Computed values

## amorphous HfO2 on monolayer MoS2
r2SCAN with hybrid band edges results
remark: a learned potential made the glass; this method failed its lab check
electron barrier height: 2.431 eV
hole barrier height: 1.713 eV